Simulation summary

* Ni$_2$BiTe$_3$ (space group #12): r2SCAN+rVV10 density of states at the Fermi level with spin-orbit coupling 0.39 per eV per atom